Simulation summary

## near-interface Ge dangling bond with three Ge back-bonds at GeO2/Ge(001), 1.5 Å into the Ge from interface 2, total charge +1, reaction: Ge-H + H in a bond of the channel → bare Ge + H2
HSE results
remark: one path at one site in one model; the reactants have a lower arrangement; not checked against measurements
IS energy vs. isolated DB⁰ + H2(g) + h⁺ at the Ge VBM: 0.50 eV

## pristine Ru(0001), reaction Ru(EtCp)2 → C14H17Ru* + H* (by C-H scission; Ru(EtCp)2 = bis(ethylcyclopentadienyl)ruthenium) at a full inhibitor layer of 1,2-ethanedithiol (bound by ethanedithiol → C2H5S2* + ½ H2; 3.2 per nm²), less one molecule per cell,, slab cell with a surface area of 1.57 nm²
rev-vdW-DF2//r²SCAN+rVV10 results
remark: not checked against measurements
apparent barrier (transition state vs. separated reactants): -0.37 eV
activation barrier from the adsorbed state: 0.70 eV
inhibitor-induced shift in transition-state energy (inhibited minus uninhibited surface, each at its best site): 1.47 eV
reaction energy before product desorption, relative to the separated reactants: -1.11 eV

## BN [F-43m], vacancy of B next to a vacancy of N, charge +2, spin 1, about C3v symmetry, nucleus: B with 4 N at 1.53 to 1.58 Å, 1.53 Å from the atom with the most spin, mean of 3 alike
DD-PBE0 on HSE06 geometries results
a_iso(¹¹B): -8.02 MHz
b(¹¹B) (A∥ = a + 2b): 1.11 MHz
local spin population from Voronoi analysis: -0.007 electrons

## SiI3OH* dissociation to SiI3* + OH* on Si-terminated WSi2(112) (tetragonal phase)
harmonic transition-state theory on rev-vdW-DF2 results
remark: this method missed its lab check on barriers; a lower path, on which other bonds change too, may exist; only an estimate, as no saddle converged; further bonds break past the saddle
log10 of the forward rate coefficient in s⁻¹ at 200 °C: 9.1
log10 of the forward rate coefficient in s⁻¹ at 300 °C: 9.7
log10 of the forward rate coefficient in s⁻¹ at 400 °C: 10.1
log10 of the reverse rate constant in s⁻¹ at 300 °C, per site at unit coverages: -2.5
log10 of the reaction probability per gas-surface collision at 300 °C: -1.7

## bare C54-TiSi2(001), surface Ti atom (bonded to 8 Si, and to O of the adsorbate; level with the adsorbate-free surface's top heavy atom; one of 2 alike) beside intact adsorbed EtCOOH, coverage 0.64 per nm²
r²SCAN ΔSCF on r²SCAN+rVV10 geometries results
remark: its lab check passed, but had no case like this; the thin slab distorts; the surface is metastable, as it has a lower form; a bond of the surface opens
binding energy offset of the titanium 2p3/2 photoemission peak from the substrate's own peak: 0.55 eV
Ti 2p3/2 core-level shift excluding final-state screening, relative to the same line of the substrate: 0.91 eV
final-state (screening) contribution to the Ti 2p3/2 binding energy shift from the substrate line: -0.36 eV

## H2* + F* → HF* + H* step on the Si-terminated (10-12) facet of TaSi2
RPBE//rev-vdW-DF2 results
remark: not checked against measurements
reaction energy E_rxn, non-interacting separate adsorbates: 0.73 eV

## monoclinic hafnia, Fe substitutional on Hf (Fe_Hf), charge 0, spin 2, about C1 symmetry, nucleus: O with 1 Fe at 1.89 Å and 2 Hf at 2.08 to 2.09 Å, 1.89 Å from the atom with the most spin
PBEsol on HSE06 geometries results
remark: the ground state is unsure
isotropic part of the ¹⁷O hyperfine tensor: -4.53 MHz
A_dip(¹⁷O) (A∥ = A_iso + 2A_dip): 1.94 MHz
quadrupolar coupling constant χ of oxygen-17: -4.73 MHz
local spin population from Voronoi analysis: 0.058 electrons

## gaseous MoO2I, name: iododioxomolybdenum
ωB97M-V without VV10//ωB97X-D3(BJ) results
dipole moment μ: 2.17 D

## hydrogenated amorphous silicon carbide (SiC:H) with 42% H (modelled as Si40C44H60), reaction Si-CH3 + NH3 → Si-NH2 + CH4 of one molecule with one Si-CH3 bond, lowest found in a search over such bonds
rev-vdW-DF2 on r²SCAN+rVV10 geometries results
remark: the same calculation in r2SCAN+rVV10 missed its lab check on reaction energies; the glass is a bond-switching model
energy change on reaction (starting from the free gas and the empty glass, by-product lost to the gas phase, negative if energetically favoured): -0.77 eV

## CO2(a) → CO(a) + O(a) on the Pt(111) facet
rev-vdW-DF2 results
remark: not checked against measurements
reaction energy E_rxn, non-interacting separate adsorbates: 0.09 eV

## zinc-blende Ge0.5Si0.5 [F-43m], Nb substitutional on Ge (Nb_Ge), ordered approximant, q = -1 defect with 2 unpaired e⁻, 1E20 defects/cc, free-carrier scattering not included
HSE06 (partly with r²SCAN force constants) + T-matrix and Boltzmann transport results
remark: the same calculation in r2SCAN missed its lab check on dopants that give free carriers; leaves out scattering by the defect's spin or reorientation; from a small supercell, whose images affect the defect strongly; the real, disordered material conducts heat much less well
lattice thermal conductivity (T = 300 K, boundary mean free path Λb = 20 nm): 7.65 W/mK
lattice thermal conductivity (T = 300 K, boundary mean free path Λb = 100 nm): 15.4 W/mK
lattice thermal conductivity (T = 300 K, boundary mean free path Λb = 1000 nm): 27.9 W/mK

## the Σ29 (423)[11-2] symmetric tilt grain boundary in fcc Al
r²SCAN results
largest interstitial void radius, measured to the nearest nucleus: 2.31 Å

## abstraction reaction SiHCl3 + O → SiCl3 + OH in the gas phase
PBE0-D3(BJ)//ωB97X-D3(BJ) results
enthalpy change from reactants to products at 298 K: -57.8 kJ/mol

## rhombohedral LAO, N interstitial migration, path: the lowest for long-range travel, charge -1
r²SCAN results
remark: rough, as the host's stress is far from linear; a rival form or path lies close; it may have changed its form; not checked against measurements
lowest migration barrier over all orientations with uniaxial stress along [100] giving +1% strain: 1.175 eV

## antipolar orthorhombic HfO2 (Pbca) with 12.5 cat.% La, 6.25 cat.% Ce and charge-compensating oxygen vacancies (3.12% of O sites), cell and ions relaxed to zero stress, single Hf26La4Ce2O62 SQS cell
HSE06 on r²SCAN+rVV10 geometries results
remark: not checked against measurements; the polar phase is strongly distorted
total energy difference with respect to the polar Pca2_1 polymorph: 9.1 meV per formula unit

## RuO2F + O channel of gas-phase RuO3F dissociation
B2GP-PLYP-D3(BJ)//ωB97X-D3(BJ) results
remark: not checked against measurements
bond cleavage energy at 0 K: 3.04 eV

## wurtzite AlN [P63mc], interstitial N, charge 0, spin 1/2, about Cs symmetry, nucleus: N with 4 Al at 1.85 to 1.92 Å, 3.72 Å from the atom with the most spin, mean of 2 alike
HSE results
principal component of A(¹⁴N) with the smallest absolute value: 2.56 MHz
intermediate-magnitude principal value of the ¹⁴N hyperfine tensor: 2.59 MHz
largest-magnitude principal value of the ¹⁴N hyperfine tensor: 5.99 MHz
core-polarization contribution to the ¹⁴N isotropic hyperfine coupling constant: -0.96 MHz

## amorphous Si3N4 with surface concentrations [F] = 4.3 nm⁻² and [NH] = 4.3 nm⁻², etch step (*N)SiF3 + F2(g) → *NF + SiF4(g) (F2 breaking the last Si-N back bond; once the site has reacted with 2 HF), initial d(Si-F) = 1.57, 1.58, 1.58 Å and d(Si-N) = 1.67 Å at the reacting Si, 1.67 Å bond broken, cell area 1.16 nm²
rev-vdW-DF2//r²SCAN+rVV10 results
remark: not checked against measurements; its edge-sharing tetrahedra may be unusually reactive; one patch of a glass that a learned potential made; one site of one small amorphous model; the surface is metastable, as it has a lower form
relative energy of the separated products (separated reactants = 0): -2.85 eV

## Ir(CO)2⁻ formation through loss of neutral CO in DEA to gaseous Ir(CO)3
CCSD(T)//ωB97X-D3(BJ) results
remark: not checked against measurements
0 K thermochemical threshold energy: -0.83 eV

## gaseous Ir(CO)(NO), name: carbonyl(nitrosyl)iridium
B2GP-PLYP-D3(BJ)//ωB97X-D3(BJ) results
remark: not checked against measurements; spin-contaminated
VEA: 0.67 eV

## gas-phase reaction IrI3 → IrI2 + I
a collision-limit estimate on PBE0-D3(BJ) results
remark: not checked against measurements; a ground state's spin is unsure; spin-orbit coupling is treated only roughly
common logarithm of an upper bound on the high-pressure-limit rate constant in s⁻¹ at 200 °C: -3.7
common logarithm of an upper bound on the high-pressure-limit rate constant in s⁻¹ at 300 °C: -0.4
common logarithm of an upper bound on the high-pressure-limit rate constant in s⁻¹ at 400 °C: 1.9

## Hf(NEt2)4 adsorbed on hydroxylated α-Al2O3(0001), with 15.3 bridging OH per nm², associative (non-dissociative) adsorption at 0.73 nm⁻²
rev-vdW-DF2//r²SCAN+rVV10 results
remark: not checked against measurements
adsorption energy, defined as E(adsorbate/surface) − E(surface) − E(free adsorbate): -1.05 eV

## elementary step SiF2N(CH3)2* → N(CH3)2* + SiF2* on Ni-terminated δ-phase Ni2Si(100) (b < a < c setting)
r²SCAN+rVV10//rev-vdW-DF2 results
remark: not checked against measurements
reaction energy E_rxn, non-interacting separate adsorbates: 0.66 eV

## the gas-phase dissociative ionization e⁻ + Nb(NMe2) → Nb⁺ + NMe2 + 2 e⁻
PBE0-D3(BJ)//ωB97X-D3(BJ) results
remark: not checked against measurements; an atom's spin-orbit lowering may be too small
0 K thermochemical threshold energy: 10.25 eV

## the gas-phase dissociation CF3SH → CF3 + SH, parent molecule: trifluoromethanethiol
B2GP-PLYP-D3(BJ)//ωB97X-D3(BJ) results
remark: not checked against measurements
bond cleavage energy at 0 K: 3.15 eV

## Yb-doped 180° (010) domain wall (Yb on the Hf site) in the polar orthorhombic Pca2_1 phase of Hf0.5Zr0.5O2, cations ordered in alternating (001) layers, Pbca-type wall reversing the tetragonal pattern but keeping polar-layer registry, q = -1 defect on the (0, 0, 0) site of the paraelectric parent cell, one per 53 Å² of wall, switching path with O going through the cation plane
r²SCAN on r²SCAN+rVV10 geometries results
remark: not checked against measurements; uncorrected for its images' field, which can attract the wall
activation energy for the domain wall to step through the defect (easier direction): 0.880 eV
domain-wall step barrier through the defect, harder direction: 0.904 eV
largest overall uphill energy for the domain wall to get past the defect, easier of the two directions: 0.880 eV
overall migration barrier of the domain wall past the defect in the harder direction: 0.904 eV

## atomic F adsorbed on Al-terminated RuAl(100) precovered with 9.3 Al per nm², 1.07 nm² cell
optB88-vdW//rev-vdW-DF2 results
remark: the same calculation in rev-vdW-DF2 missed its lab check on clean surfaces
energy of adsorption (negative = exothermic): -5.53 eV
E_ads − E_ads(clean surface), positive if weaker: 0.43 eV

## neutral Ni atom interacting with a neutral As atom in vacuum, head-on impact, CM-frame energies, lowest electronic state obtained
scalar-relativistic PBE0 results
remark: not checked against measurements
apsis of the collision at 1 eV: 1.687 Å
apsis of the collision at 3 eV: 1.595 Å
apsis of the collision at 10 eV: 1.430 Å
apsis of the collision at 30 eV: 1.227 Å
apsis of the collision at 100 eV: 0.994 Å
apsis of the collision at 300 eV: 0.785 Å

## clean TiN(100), reaction [C5H7O2]* + TiCl4 → Cl* + [C5H7O2]TiCl3* at a full inhibitor layer of acetylacetone (enol) (bound by Hacac → C5H7O2* + ½ H2; 3.4 per nm²), less one molecule per cell,, slab cell with a surface area of 1.78 nm²
optB88-vdW//r²SCAN+rVV10 results
remark: not checked against measurements
reaction energy before product desorption, relative to the separated reactants: -1.22 eV

## surface reaction CCHCHC* + O* ⟶ CCHCC* + OH* on the W(110) slab
rev-vdW-DF2 results
remark: this method missed its lab check
ETS − EIS, with the reactants adsorbed separately as the initial state: 2.35 eV

## bare Mo(110), reaction Mo(PhEt)2 → C16H19Mo* + H* (by C-H scission; Mo(PhEt)2 = bis(ethylbenzene)molybdenum) at a full inhibitor layer of butanal (bound by butanal → C4H7O* + ½ H2; 5.9 per nm²), less one molecule per cell,, 1.54 nm² cell, gas at 10 Pa
transition-state theory on optB88-vdW//r²SCAN+rVV10 results
remark: not checked against measurements; assumes that the H is carried off; with estimated vibrations
log10(r_net / s⁻¹) per site at 150 °C, competing reactions neglected: -12.2
log10(r_net / s⁻¹) per site at 250 °C, competing reactions neglected: -10.3
log10(r_net / s⁻¹) per site at 350 °C, competing reactions neglected: -9.0

## SiH2Cl2* on β-Ga2O3(010) fluorinated with 2.9 on-top and 8.7 bridging F per nm², coverage 0.73 per nm², reacted: split into SiH2FCl (with F from the surface, unbound) and Cl (on Ga), 1 Si-Cl bond opened
rev-vdW-DF2//r²SCAN+rVV10 results
remark: not checked against measurements; the surface is metastable, as it has a lower form; other products may be lower
reactive adsorption energy relative to the gas-phase molecule (negative = exothermic): -0.96 eV